First-principles data

We ran rev-vdW-DF2 on ordered Ta0.5Nb1.5CN (space group P-6m2) and found that its density of states within about 0.4 eV of the Fermi level is 0.386 states/eV per atom.
We ran BEEF-vdW on a neutral Sr vacancy in SrNiSn2Ge (space group I4mm) (25-atom cell) and found that its density of states within about 0.4 eV of the Fermi level is 0.404 states/eV per atom.